compound; system; method; remark; stable charge state with the Fermi level at the VBM of monoclinic ZrO2 [e]; stable charge with the Fermi level at the CBM of monoclinic ZrO2 [e]
an O vacancy near the interface of monoclinic ZrO2(001) on amorphous SiO2; 0.6 Å into the amorphous SiO2 from interface 1, at a site bonded to 1 Si + 1 Zr; TASK; "one site in one model; shallow levels aren't counted"; 2; -1